First-principles data

crystal & space group & theory & remark & formation energy referenced to the C2/m phases of Cd2V2O7 and Zn2V2O7 [meV per atom] \\
\hline
ZnCdV2O7 (zinc cadmium vanadium oxide) & C2, No. 5 & LDA & doubtful: the cell and its end members may not have kept one structure & 8.248 \\